Relaxed structures from a DFT study of these cases:
- a 2-atom In cluster on W(110), with half a layer of O in threefold hollows (2×1)
- a single In adatom on W(110), with half a layer of O in threefold hollows (2×1)
- a 3-atom In cluster on W(110), with half a layer of O in threefold hollows (2×1)
- a 4-atom In cluster on W(110), with half a layer of O in threefold hollows (2×1)
- a 5-atom In cluster on W(110), with half a layer of O in threefold hollows (2×1)
- a 6-atom In cluster on W(110), with half a layer of O in threefold hollows (2×1)

They can include metastable forms and reference structures, such as a clean host or a free molecule. Learned potentials proposed many of the starting structures, and made any amorphous part.

A slab (In5O8W64), relaxed in r2SCAN+rVV10 with the first 32 atoms held:
77
Lattice="10.9511 0 0 -3.6504 10.3248 0 0 0 26.4" pbc="T T F"
W 0.913 1.291 2
W 3.65 1.291 2
W 6.388 1.291 2
W 9.126 1.291 2
W 0 3.872 2
W 2.738 3.872 2
W 5.476 3.872 2
W 8.213 3.872 2
W -0.913 6.453 2
W 1.825 6.453 2
W 4.563 6.453 2
W 7.301 6.453 2
W -1.825 9.034 2
W 0.913 9.034 2
W 3.65 9.034 2
W 6.388 9.034 2
W 0 0 4.235
W 2.738 0 4.235
W 5.476 0 4.235
W 8.213 0 4.235
W -0.913 2.581 4.235
W 1.825 2.581 4.235
W 4.563 2.581 4.235
W 7.301 2.581 4.235
W -1.825 5.162 4.235
W 0.913 5.162 4.235
W 3.65 5.162 4.235
W 6.388 5.162 4.235
W -2.738 7.744 4.235
W 0 7.744 4.235
W 2.738 7.744 4.235
W 5.476 7.744 4.235
W 0.911 1.302 6.472
W 3.639 1.307 6.464
W 6.377 1.3 6.515
W 9.109 1.306 6.464
W -0.012 3.883 6.503
W 2.725 3.89 6.463
W 5.469 3.883 6.493
W 8.2 3.886 6.468
W -0.922 6.463 6.505
W 1.811 6.468 6.464
W 4.562 6.462 6.479
W 7.288 6.467 6.464
W -1.833 9.046 6.481
W 3.637 9.045 6.502
W 0.9 9.051 6.463
W 6.37 9.053 6.457
W 5.369 0.088 8.721
W 10.851 0.115 8.654
W 1.815 2.519 8.688
W 7.313 2.537 8.725
W 4.452 2.672 8.691
W 9.95 2.68 8.669
W 0.926 5.135 8.718
W 6.378 5.092 8.698
W 3.551 5.274 8.672
W 9.016 5.252 8.713
W 0.018 7.698 8.71
W 5.47 7.681 8.697
W 2.646 7.845 8.668
W 8.086 7.838 8.666
W -0.93 10.261 8.672
W 4.582 10.294 8.718
O 1.422 0.871 9.943
O 6.853 0.886 9.898
O 5.943 3.44 9.906
O 0.47 3.46 9.91
O 5.059 6.04 9.93
O -0.437 6.057 9.904
O -1.351 8.597 9.935
O 4.12 8.619 9.912
In 3.59 1.235 11.237
In 7.509 6.328 11.237
In 6.441 9.368 11.248
In 2.719 4.178 11.285
In -1.311 8.74 12.207

A slab (In5O8W64), relaxed in RPBE with the first 32 atoms held:
77
Lattice="10.9511 0 0 -3.6504 10.3248 0 0 0 26.4" pbc="T T F"
W 0.913 1.291 2
W 3.65 1.291 2
W 6.388 1.291 2
W 9.126 1.291 2
W 0 3.872 2
W 2.738 3.872 2
W 5.476 3.872 2
W 8.213 3.872 2
W -0.913 6.453 2
W 1.825 6.453 2
W 4.563 6.453 2
W 7.301 6.453 2
W -1.825 9.034 2
W 0.913 9.034 2
W 3.65 9.034 2
W 6.388 9.034 2
W 0 0 4.235
W 2.738 0 4.235
W 5.476 0 4.235
W 8.213 0 4.235
W -0.913 2.581 4.235
W 1.825 2.581 4.235
W 4.563 2.581 4.235
W 7.301 2.581 4.235
W -1.825 5.162 4.235
W 0.913 5.162 4.235
W 3.65 5.162 4.235
W 6.388 5.162 4.235
W -2.738 7.744 4.235
W 0 7.744 4.235
W 2.738 7.744 4.235
W 5.476 7.744 4.235
W 0.911 1.295 6.53
W 3.634 1.308 6.512
W 6.38 1.304 6.548
W 9.109 1.306 6.506
W -0.012 3.877 6.543
W 2.721 3.887 6.51
W 5.467 3.882 6.536
W 8.197 3.888 6.507
W -0.926 6.457 6.541
W 1.811 6.468 6.509
W 4.553 6.465 6.533
W 7.285 6.47 6.513
W -1.832 9.041 6.536
W 0.898 9.052 6.51
W 6.373 9.052 6.512
W 3.638 9.042 6.553
W 9.942 2.679 8.749
W 5.371 0.101 8.783
W 10.852 0.11 8.756
W 1.815 2.541 8.796
W 7.3 2.55 8.801
W 4.457 2.685 8.774
W 0.912 5.138 8.793
W 6.372 5.118 8.78
W 3.546 5.272 8.756
W 9.014 5.256 8.778
W -0.017 7.7 8.778
W 5.465 7.699 8.802
W 2.631 7.85 8.784
W 8.101 7.846 8.782
W -0.925 10.278 8.795
W 4.563 10.3 8.798
O 6.869 0.907 10.029
O 0.446 3.463 10.035
O 5.937 3.459 10.026
O -0.46 6.034 10.023
O 1.399 0.879 10.067
O 5.047 6.034 10.064
O -1.339 8.606 10.067
O 4.144 8.634 10.068
In 3.627 1.448 11.516
In 7.406 6.337 11.522
In 1.073 8.773 11.543
In 6.313 9.488 11.544
In 2.537 4.497 11.604

A slab (In5O8W64), relaxed in PBEsol with the first 32 atoms held:
77
Lattice="10.9511 0 0 -3.6504 10.3248 0 0 0 26.4" pbc="T T F"
W 0.913 1.291 2
W 3.65 1.291 2
W 6.388 1.291 2
W 9.126 1.291 2
W 0 3.872 2
W 2.738 3.872 2
W 5.476 3.872 2
W 8.213 3.872 2
W -0.913 6.453 2
W 1.825 6.453 2
W 4.563 6.453 2
W 7.301 6.453 2
W -1.825 9.034 2
W 0.913 9.034 2
W 3.65 9.034 2
W 6.388 9.034 2
W 0 0 4.235
W 2.738 0 4.235
W 5.476 0 4.235
W 8.213 0 4.235
W -0.913 2.581 4.235
W 1.825 2.581 4.235
W 4.563 2.581 4.235
W 7.301 2.581 4.235
W -1.825 5.162 4.235
W 0.913 5.162 4.235
W 3.65 5.162 4.235
W 6.388 5.162 4.235
W -2.738 7.744 4.235
W 0 7.744 4.235
W 2.738 7.744 4.235
W 5.476 7.744 4.235
W 0.899 9.052 6.449
W 6.369 9.053 6.448
W 0.911 1.3 6.457
W 3.639 1.307 6.452
W 6.375 1.299 6.501
W 9.108 1.307 6.454
W -0.013 3.882 6.489
W 2.724 3.889 6.453
W 5.468 3.883 6.479
W 8.198 3.886 6.457
W -0.923 6.463 6.492
W 1.81 6.469 6.453
W 4.561 6.462 6.464
W 7.286 6.467 6.455
W -1.834 9.045 6.466
W 3.636 9.045 6.487
W 10.852 0.12 8.632
W 9.949 2.687 8.647
W 3.553 5.281 8.65
W 8.093 7.846 8.648
W 2.642 7.852 8.645
W -0.94 10.261 8.647
W 5.369 0.098 8.7
W 1.806 2.519 8.664
W 7.307 2.54 8.698
W 4.458 2.68 8.671
W 0.919 5.134 8.696
W 6.373 5.099 8.677
W 9.021 5.259 8.689
W 0.011 7.699 8.686
W 5.462 7.684 8.675
W 4.574 10.294 8.696
O 1.415 0.872 9.916
O 6.859 0.89 9.875
O 5.957 3.45 9.885
O 0.471 3.46 9.886
O 5.054 6.046 9.901
O -0.431 6.059 9.883
O -1.337 8.602 9.915
O 4.11 8.618 9.886
In 3.646 1.222 11.185
In 2.746 4.159 11.231
In 7.573 6.345 11.188
In 6.439 9.367 11.195
In -1.483 8.879 12.199

A slab (In5O8W64), relaxed in RPBE with the first 32 atoms held:
77
Lattice="10.9511 0 0 -3.6504 10.3248 0 0 0 26.4" pbc="T T F"
W 0.913 1.291 2
W 3.65 1.291 2
W 6.388 1.291 2
W 9.126 1.291 2
W 0 3.872 2
W 2.738 3.872 2
W 5.476 3.872 2
W 8.213 3.872 2
W -0.913 6.453 2
W 1.825 6.453 2
W 4.563 6.453 2
W 7.301 6.453 2
W -1.825 9.034 2
W 0.913 9.034 2
W 3.65 9.034 2
W 6.388 9.034 2
W 0 0 4.235
W 2.738 0 4.235
W 5.476 0 4.235
W 8.213 0 4.235
W -0.913 2.581 4.235
W 1.825 2.581 4.235
W 4.563 2.581 4.235
W 7.301 2.581 4.235
W -1.825 5.162 4.235
W 0.913 5.162 4.235
W 3.65 5.162 4.235
W 6.388 5.162 4.235
W -2.738 7.744 4.235
W 0 7.744 4.235
W 2.738 7.744 4.235
W 5.476 7.744 4.235
W 0.906 1.307 6.544
W 3.634 1.309 6.503
W 6.371 1.294 6.533
W 9.114 1.303 6.506
W 2.72 3.887 6.508
W 5.473 3.876 6.52
W 8.203 3.886 6.513
W 1.808 6.467 6.507
W 4.562 6.461 6.524
W 7.287 6.473 6.511
W 0.894 9.048 6.503
W 3.642 9.035 6.539
W 6.374 9.049 6.508
W -1.826 9.051 6.543
W -0.011 3.883 6.56
W -0.919 6.466 6.56
W 5.377 0.086 8.74
W 4.449 2.682 8.743
W 3.542 5.26 8.74
W 2.641 7.838 8.748
W 10.845 0.104 8.751
W 1.814 2.543 8.811
W 7.283 2.532 8.775
W 9.922 2.683 8.81
W 0.913 5.137 8.817
W 6.37 5.114 8.769
W 9.015 5.268 8.799
W -0.002 7.717 8.805
W 5.467 7.702 8.804
W 8.105 7.838 8.787
W -0.923 10.29 8.8
W 4.566 10.296 8.793
O 1.36 0.887 10.027
O 6.81 0.851 10.005
O 0.48 3.484 10.044
O -0.42 6.074 10.043
O 4.09 8.614 10.038
O -1.342 8.663 10.03
O 5.973 3.44 10.071
O 5.04 6.024 10.073
In 7.232 6.604 11.436
In 8.377 3.507 11.47
In 3.957 3.952 11.577
In 6.143 9.692 11.617
In 6.443 4.615 13.905

A slab (In5O8W64), relaxed in PBEsol with the first 32 atoms held:
77
Lattice="10.9511 0 0 -3.6504 10.3248 0 0 0 26.4" pbc="T T F"
W 0.913 1.291 2
W 3.65 1.291 2
W 6.388 1.291 2
W 9.126 1.291 2
W 0 3.872 2
W 2.738 3.872 2
W 5.476 3.872 2
W 8.213 3.872 2
W -0.913 6.453 2
W 1.825 6.453 2
W 4.563 6.453 2
W 7.301 6.453 2
W -1.825 9.034 2
W 0.913 9.034 2
W 3.65 9.034 2
W 6.388 9.034 2
W 0 0 4.235
W 2.738 0 4.235
W 5.476 0 4.235
W 8.213 0 4.235
W -0.913 2.581 4.235
W 1.825 2.581 4.235
W 4.563 2.581 4.235
W 7.301 2.581 4.235
W -1.825 5.162 4.235
W 0.913 5.162 4.235
W 3.65 5.162 4.235
W 6.388 5.162 4.235
W -2.738 7.744 4.235
W 0 7.744 4.235
W 2.738 7.744 4.235
W 5.476 7.744 4.235
W 9.116 1.304 6.45
W 7.289 6.475 6.449
W 0.906 1.311 6.484
W 3.636 1.309 6.45
W 6.369 1.294 6.471
W -0.012 3.888 6.499
W 2.721 3.888 6.453
W 5.471 3.875 6.458
W 8.205 3.887 6.453
W -0.92 6.471 6.5
W 1.81 6.469 6.454
W 4.56 6.463 6.462
W 0.896 9.047 6.451
W 3.641 9.036 6.481
W -1.825 9.057 6.482
W 6.376 9.053 6.45
W 5.386 0.085 8.635
W 4.455 2.683 8.636
W 6.365 5.105 8.639
W 3.545 5.26 8.633
W 2.651 7.837 8.648
W 10.852 0.118 8.652
W 1.819 2.545 8.697
W 7.281 2.52 8.652
W 9.927 2.698 8.701
W 0.915 5.138 8.705
W 9.019 5.283 8.692
W 0 7.718 8.693
W 5.466 7.693 8.672
W 8.113 7.853 8.675
W -0.919 10.29 8.687
W 4.568 10.296 8.678
O 1.369 0.895 9.87
O 6.824 0.851 9.851
O 5.993 3.439 9.924
O 0.485 3.483 9.885
O 5.059 6.025 9.925
O -0.415 6.074 9.889
O 4.116 8.612 9.892
O -1.338 8.663 9.877
In 8.348 3.582 11.207
In 7.233 6.57 11.189
In 6.134 9.502 11.321
In 4.139 4.062 11.369
In 6.491 4.628 13.508

A slab (In6O8W64), relaxed in r2SCAN+rVV10 with the first 32 atoms held:
78
Lattice="10.9511 0 0 -3.6504 10.3248 0 0 0 26.4" pbc="T T F"
W 0.913 1.291 2
W 3.65 1.291 2
W 6.388 1.291 2
W 9.126 1.291 2
W 0 3.872 2
W 2.738 3.872 2
W 5.476 3.872 2
W 8.213 3.872 2
W -0.913 6.453 2
W 1.825 6.453 2
W 4.563 6.453 2
W 7.301 6.453 2
W -1.825 9.034 2
W 0.913 9.034 2
W 3.65 9.034 2
W 6.388 9.034 2
W 0 0 4.235
W 2.738 0 4.235
W 5.476 0 4.235
W 8.213 0 4.235
W -0.913 2.581 4.235
W 1.825 2.581 4.235
W 4.563 2.581 4.235
W 7.301 2.581 4.235
W -1.825 5.162 4.235
W 0.913 5.162 4.235
W 3.65 5.162 4.235
W 6.388 5.162 4.235
W -2.738 7.744 4.235
W 0 7.744 4.235
W 2.738 7.744 4.235
W 5.476 7.744 4.235
W 0.901 1.295 6.503
W 3.641 1.303 6.466
W 6.378 1.304 6.484
W 9.114 1.308 6.463
W -0.006 3.883 6.485
W 2.726 3.888 6.463
W 5.464 3.882 6.503
W 8.198 3.892 6.46
W -0.913 6.461 6.478
W 1.814 6.47 6.464
W 4.556 6.47 6.507
W 7.287 6.471 6.462
W -1.835 9.042 6.502
W 0.9 9.049 6.465
W 3.644 9.049 6.487
W 6.377 9.052 6.466
W 5.38 0.113 8.674
W 10.841 0.084 8.706
W 1.816 2.519 8.691
W 7.298 2.524 8.696
W 4.465 2.695 8.703
W 9.914 2.673 8.676
W 0.896 5.097 8.68
W 6.402 5.133 8.709
W 3.55 5.269 8.712
W 9.026 5.268 8.668
W -0.003 7.684 8.691
W 5.488 7.701 8.717
W 2.637 7.846 8.69
W 8.127 7.839 8.671
W -0.896 10.293 8.715
W 4.553 10.261 8.688
O 1.377 0.864 9.898
O 6.889 0.873 9.939
O -0.418 6.028 9.943
O 5.073 6.064 9.913
O -1.355 8.615 9.908
O 4.132 8.615 9.902
O 0.481 3.433 9.952
O 6.002 3.453 9.955
In 1.846 6.519 11.226
In 9.15 1.236 11.259
In 3.167 3.612 11.266
In 8.017 4.27 11.292
In 0.858 9.435 11.332
In 0.134 3.939 12.224

A slab (In6O8W64), relaxed in r2SCAN+rVV10 with the first 32 atoms held:
78
Lattice="10.9511 0 0 -3.6504 10.3248 0 0 0 26.4" pbc="T T F"
W 0.913 1.291 2
W 3.65 1.291 2
W 6.388 1.291 2
W 9.126 1.291 2
W 0 3.872 2
W 2.738 3.872 2
W 5.476 3.872 2
W 8.213 3.872 2
W -0.913 6.453 2
W 1.825 6.453 2
W 4.563 6.453 2
W 7.301 6.453 2
W -1.825 9.034 2
W 0.913 9.034 2
W 3.65 9.034 2
W 6.388 9.034 2
W 0 0 4.235
W 2.738 0 4.235
W 5.476 0 4.235
W 8.213 0 4.235
W -0.913 2.581 4.235
W 1.825 2.581 4.235
W 4.563 2.581 4.235
W 7.301 2.581 4.235
W -1.825 5.162 4.235
W 0.913 5.162 4.235
W 3.65 5.162 4.235
W 6.388 5.162 4.235
W -2.738 7.744 4.235
W 0 7.744 4.235
W 2.738 7.744 4.235
W 5.476 7.744 4.235
W 0.914 1.304 6.472
W 3.641 1.309 6.462
W 6.376 1.299 6.513
W 9.111 1.305 6.466
W -0.013 3.884 6.505
W 2.726 3.89 6.464
W 5.472 3.885 6.486
W 8.201 3.886 6.468
W -0.921 6.462 6.509
W 1.809 6.465 6.463
W 4.564 6.462 6.474
W 7.291 6.471 6.465
W -1.834 9.045 6.484
W 0.9 9.05 6.463
W 3.633 9.044 6.497
W 6.37 9.054 6.458
W 5.374 0.096 8.721
W 10.851 0.102 8.665
W 1.811 2.514 8.693
W 7.315 2.537 8.723
W 4.455 2.673 8.695
W 9.946 2.685 8.669
W 0.931 5.134 8.724
W 6.372 5.088 8.693
W 3.555 5.276 8.66
W 9.02 5.251 8.724
W 0.019 7.704 8.717
W 5.461 7.677 8.685
W 2.642 7.846 8.664
W 8.093 7.85 8.672
W -0.94 10.26 8.656
W 4.586 10.299 8.724
O 6.862 0.883 9.905
O 0.467 3.455 9.908
O 5.968 3.451 9.911
O 5.06 6.036 9.929
O -0.436 6.052 9.905
O 4.099 8.599 9.917
O 1.416 0.861 9.952
O -1.32 8.613 9.957
In 3.746 1.267 11.154
In 7.461 6.358 11.175
In 6.231 9.388 11.189
In 2.774 4.201 11.291
In -1.59 9.356 12.115
In 7.129 7.984 13.719

A slab (In6O8W64), relaxed in r2SCAN+rVV10 with the first 32 atoms held:
78
Lattice="10.9511 0 0 -3.6504 10.3248 0 0 0 26.4" pbc="T T F"
W 0.913 1.291 2
W 3.65 1.291 2
W 6.388 1.291 2
W 9.126 1.291 2
W 0 3.872 2
W 2.738 3.872 2
W 5.476 3.872 2
W 8.213 3.872 2
W -0.913 6.453 2
W 1.825 6.453 2
W 4.563 6.453 2
W 7.301 6.453 2
W -1.825 9.034 2
W 0.913 9.034 2
W 3.65 9.034 2
W 6.388 9.034 2
W 0 0 4.235
W 2.738 0 4.235
W 5.476 0 4.235
W 8.213 0 4.235
W -0.913 2.581 4.235
W 1.825 2.581 4.235
W 4.563 2.581 4.235
W 7.301 2.581 4.235
W -1.825 5.162 4.235
W 0.913 5.162 4.235
W 3.65 5.162 4.235
W 6.388 5.162 4.235
W -2.738 7.744 4.235
W 0 7.744 4.235
W 2.738 7.744 4.235
W 5.476 7.744 4.235
W 0.916 1.298 6.474
W 3.641 1.307 6.466
W 6.377 1.306 6.516
W 9.115 1.308 6.468
W -0.006 3.875 6.49
W 2.728 3.893 6.464
W 5.469 3.888 6.51
W 8.197 3.885 6.463
W -0.929 6.454 6.491
W 1.806 6.467 6.461
W 4.556 6.472 6.483
W 7.286 6.466 6.46
W -1.839 9.037 6.488
W 0.904 9.047 6.464
W 3.643 9.051 6.489
W 6.376 9.057 6.463
W 5.366 0.105 8.714
W 10.851 0.1 8.685
W 1.813 2.509 8.693
W 7.312 2.544 8.726
W 4.456 2.684 8.708
W 9.951 2.672 8.663
W 0.913 5.103 8.694
W 6.408 5.128 8.718
W 3.537 5.282 8.671
W 9.028 5.26 8.665
W 0.018 7.713 8.711
W 5.456 7.687 8.659
W 2.637 7.845 8.678
W 8.116 7.829 8.695
W -0.922 10.258 8.675
W 4.561 10.288 8.725
O 1.445 0.874 9.939
O 6.858 0.9 9.905
O 0.448 3.444 9.898
O 5.968 3.478 9.907
O -0.465 5.998 9.922
O -1.369 8.594 9.895
O 5.083 6.051 9.96
O 4.157 8.613 9.971
In 6.447 9.213 11.139
In 2.892 3.943 11.203
In 1.484 6.942 11.242
In 3.722 1.009 11.299
In 4.668 7.012 12.017
In 2.526 5.597 13.717

A slab (In6O8W64), relaxed in RPBE with the first 32 atoms held:
78
Lattice="10.9511 0 0 -3.6504 10.3248 0 0 0 26.4" pbc="T T F"
W 0.913 1.291 2
W 3.65 1.291 2
W 6.388 1.291 2
W 9.126 1.291 2
W 0 3.872 2
W 2.738 3.872 2
W 5.476 3.872 2
W 8.213 3.872 2
W -0.913 6.453 2
W 1.825 6.453 2
W 4.563 6.453 2
W 7.301 6.453 2
W -1.825 9.034 2
W 0.913 9.034 2
W 3.65 9.034 2
W 6.388 9.034 2
W 0 0 4.235
W 2.738 0 4.235
W 5.476 0 4.235
W 8.213 0 4.235
W -0.913 2.581 4.235
W 1.825 2.581 4.235
W 4.563 2.581 4.235
W 7.301 2.581 4.235
W -1.825 5.162 4.235
W 0.913 5.162 4.235
W 3.65 5.162 4.235
W 6.388 5.162 4.235
W -2.738 7.744 4.235
W 0 7.744 4.235
W 2.738 7.744 4.235
W 5.476 7.744 4.235
W 0.901 1.296 6.546
W 3.637 1.303 6.508
W 6.379 1.301 6.532
W 9.112 1.309 6.51
W -0.005 3.882 6.535
W 2.723 3.889 6.511
W 5.465 3.88 6.545
W 8.196 3.888 6.506
W -0.913 6.459 6.525
W 1.812 6.47 6.513
W 7.285 6.47 6.504
W -1.836 9.039 6.545
W 0.898 9.048 6.51
W 3.644 9.046 6.536
W 6.372 9.053 6.507
W 4.555 6.466 6.554
W 9.021 5.265 8.746
W 8.117 7.844 8.747
W 5.374 0.109 8.753
W 10.841 0.09 8.781
W 1.808 2.533 8.785
W 7.291 2.533 8.799
W 4.455 2.694 8.78
W 9.916 2.678 8.771
W 0.889 5.109 8.785
W 6.39 5.134 8.798
W 3.546 5.262 8.803
W -0.01 7.695 8.796
W 5.476 7.705 8.8
W 2.632 7.845 8.78
W -0.907 10.295 8.801
W 4.545 10.273 8.784
O 1.376 0.87 10.03
O 5.073 6.072 10.044
O -1.377 8.617 10.032
O 4.135 8.623 10.033
O 6.863 0.869 10.061
O 0.482 3.44 10.087
O 5.992 3.457 10.086
O -0.438 6.033 10.065
In 1.902 6.574 11.445
In 9.292 1.169 11.47
In 3.257 3.525 11.479
In 8.014 4.434 11.51
In 0.799 9.611 11.604
In 0.189 3.895 12.552

A slab (In6O8W64), relaxed in PBEsol with the first 32 atoms held:
78
Lattice="10.9511 0 0 -3.6504 10.3248 0 0 0 26.4" pbc="T T F"
W 0.913 1.291 2
W 3.65 1.291 2
W 6.388 1.291 2
W 9.126 1.291 2
W 0 3.872 2
W 2.738 3.872 2
W 5.476 3.872 2
W 8.213 3.872 2
W -0.913 6.453 2
W 1.825 6.453 2
W 4.563 6.453 2
W 7.301 6.453 2
W -1.825 9.034 2
W 0.913 9.034 2
W 3.65 9.034 2
W 6.388 9.034 2
W 0 0 4.235
W 2.738 0 4.235
W 5.476 0 4.235
W 8.213 0 4.235
W -0.913 2.581 4.235
W 1.825 2.581 4.235
W 4.563 2.581 4.235
W 7.301 2.581 4.235
W -1.825 5.162 4.235
W 0.913 5.162 4.235
W 3.65 5.162 4.235
W 6.388 5.162 4.235
W -2.738 7.744 4.235
W 0 7.744 4.235
W 2.738 7.744 4.235
W 5.476 7.744 4.235
W 8.195 3.891 6.449
W 0.9 1.295 6.486
W 3.639 1.304 6.457
W 6.378 1.303 6.47
W 9.112 1.307 6.451
W -0.006 3.883 6.468
W 2.725 3.887 6.455
W 5.463 3.883 6.49
W -0.913 6.461 6.46
W 1.814 6.47 6.455
W 4.557 6.469 6.495
W 7.285 6.471 6.452
W -1.836 9.042 6.487
W 0.899 9.049 6.455
W 3.643 9.047 6.474
W 6.374 9.052 6.454
W 9.918 2.68 8.647
W 9.029 5.277 8.639
W 8.126 7.847 8.647
W 5.383 0.119 8.652
W 10.844 0.092 8.68
W 1.806 2.517 8.669
W 7.293 2.526 8.673
W 4.466 2.703 8.687
W 0.89 5.097 8.657
W 6.397 5.133 8.693
W 3.554 5.276 8.697
W -0.01 7.684 8.666
W 5.482 7.703 8.69
W 2.64 7.852 8.675
W -0.903 10.292 8.692
W 4.548 10.266 8.665
O 1.384 0.862 9.879
O 6.887 0.879 9.909
O 0.475 3.437 9.923
O 5.999 3.457 9.926
O -0.424 6.03 9.913
O 5.083 6.075 9.893
O -1.356 8.614 9.884
O 4.143 8.625 9.88
In 9.257 1.238 11.206
In 3.13 3.623 11.2
In 8.132 4.247 11.232
In 1.877 6.503 11.188
In 0.896 9.404 11.271
In 0.178 3.953 12.22

A slab (In6O8W64), relaxed in RPBE with the first 32 atoms held:
78
Lattice="10.9511 0 0 -3.6504 10.3248 0 0 0 26.4" pbc="T T F"
W 0.913 1.291 2
W 3.65 1.291 2
W 6.388 1.291 2
W 9.126 1.291 2
W 0 3.872 2
W 2.738 3.872 2
W 5.476 3.872 2
W 8.213 3.872 2
W -0.913 6.453 2
W 1.825 6.453 2
W 4.563 6.453 2
W 7.301 6.453 2
W -1.825 9.034 2
W 0.913 9.034 2
W 3.65 9.034 2
W 6.388 9.034 2
W 0 0 4.235
W 2.738 0 4.235
W 5.476 0 4.235
W 8.213 0 4.235
W -0.913 2.581 4.235
W 1.825 2.581 4.235
W 4.563 2.581 4.235
W 7.301 2.581 4.235
W -1.825 5.162 4.235
W 0.913 5.162 4.235
W 3.65 5.162 4.235
W 6.388 5.162 4.235
W -2.738 7.744 4.235
W 0 7.744 4.235
W 2.738 7.744 4.235
W 5.476 7.744 4.235
W 0.915 1.302 6.519
W 3.638 1.309 6.51
W 9.109 1.302 6.511
W -0.013 3.881 6.549
W 2.725 3.888 6.508
W 5.471 3.882 6.534
W 8.198 3.886 6.511
W 1.807 6.465 6.505
W 4.564 6.46 6.521
W 7.289 6.472 6.513
W -1.834 9.045 6.534
W 3.635 9.041 6.544
W 0.896 9.051 6.507
W 6.37 9.051 6.506
W 6.377 1.297 6.559
W -0.922 6.462 6.555
W 9.937 2.688 8.746
W 3.548 5.271 8.74
W 2.634 7.846 8.745
W 5.37 0.096 8.796
W 10.847 0.1 8.751
W 1.804 2.527 8.791
W 7.304 2.543 8.806
W 4.451 2.674 8.789
W 0.92 5.138 8.808
W 6.364 5.102 8.786
W 9.019 5.252 8.804
W 0.005 7.71 8.804
W 5.455 7.684 8.786
W 8.094 7.851 8.772
W -0.945 10.268 8.761
W 4.574 10.299 8.819
O 6.858 0.889 10.034
O 0.448 3.458 10.03
O 5.972 3.46 10.04
O -0.43 6.058 10.038
O 4.079 8.596 10.04
O 1.409 0.876 10.071
O 5.037 6.033 10.054
O -1.319 8.619 10.095
In 3.802 1.294 11.35
In 7.546 6.293 11.376
In 6.313 9.452 11.387
In 2.743 4.335 11.552
In -1.405 9.22 12.44
In 7.156 7.899 14.048

A slab (In6O8W64), relaxed in PBEsol with the first 32 atoms held:
78
Lattice="10.9511 0 0 -3.6504 10.3248 0 0 0 26.4" pbc="T T F"
W 0.913 1.291 2
W 3.65 1.291 2
W 6.388 1.291 2
W 9.126 1.291 2
W 0 3.872 2
W 2.738 3.872 2
W 5.476 3.872 2
W 8.213 3.872 2
W -0.913 6.453 2
W 1.825 6.453 2
W 4.563 6.453 2
W 7.301 6.453 2
W -1.825 9.034 2
W 0.913 9.034 2
W 3.65 9.034 2
W 6.388 9.034 2
W 0 0 4.235
W 2.738 0 4.235
W 5.476 0 4.235
W 8.213 0 4.235
W -0.913 2.581 4.235
W 1.825 2.581 4.235
W 4.563 2.581 4.235
W 7.301 2.581 4.235
W -1.825 5.162 4.235
W 0.913 5.162 4.235
W 3.65 5.162 4.235
W 6.388 5.162 4.235
W -2.738 7.744 4.235
W 0 7.744 4.235
W 2.738 7.744 4.235
W 5.476 7.744 4.235
W 6.368 9.053 6.447
W 0.914 1.304 6.457
W 3.64 1.309 6.451
W 6.375 1.299 6.499
W 9.11 1.306 6.456
W -0.014 3.883 6.491
W 2.725 3.889 6.454
W 5.471 3.885 6.472
W 8.199 3.886 6.458
W -0.922 6.462 6.494
W 1.809 6.465 6.452
W 4.563 6.461 6.46
W 7.29 6.471 6.454
W -1.836 9.045 6.466
W 3.632 9.045 6.484
W 0.898 9.05 6.452
W 10.853 0.107 8.64
W 9.944 2.692 8.648
W 3.557 5.281 8.641
W 2.641 7.853 8.642
W 8.1 7.858 8.649
W -0.948 10.262 8.631
W 5.377 0.105 8.698
W 1.801 2.513 8.666
W 7.308 2.54 8.697
W 4.459 2.679 8.675
W 0.924 5.133 8.7
W 6.367 5.096 8.672
W 9.024 5.258 8.699
W 0.012 7.705 8.691
W 5.454 7.68 8.664
W 4.58 10.298 8.703
O 1.405 0.858 9.926
O 6.869 0.886 9.883
O 0.467 3.456 9.885
O 5.975 3.46 9.887
O 5.054 6.04 9.903
O -0.429 6.053 9.882
O -1.314 8.619 9.929
O 4.089 8.598 9.89
In 3.788 1.239 11.108
In 7.51 6.375 11.136
In 6.259 9.385 11.149
In 2.793 4.161 11.234
In -1.616 9.409 12.094
In 7.141 7.996 13.673
